{"compound": "Sr2HfS4", "space_group": "Pbam", "system": "(100) surface plane, 14.6 Å slab", "method": "HSE", "calculated smallest direct gap [eV]": 2.499}
{"compound": "MgLa2GeO6", "space_group": "R-3", "system": "La-site Na, on 1 of 8 sublattice sites", "method": "r²SCAN", "net spin moment of the cell [μB]": 1.999, "largest spin moment on one atom [μB]": 0.127}